Simulation summary

dried a-SiO2 with strained, exposed Si atoms and 1.4 free OH groups per nm², C atom (bonded to 2 H, C and N; one of 2 alike) of intact adsorbed trimethyl(pyrrolidino)silane, θ = 0.69 nm⁻²
functional: PBEsol ΔSCF on r2SCAN+rVV10 geometries
remark: not checked against measurements; one small patch, and a learned potential made the glass; the surface is metastable, as it has a lower form
core-level C 1s binding-energy shift (relative to C bonded to 2 H, N and C in gaseous SiMe3(NC4H8)): 0.73 eV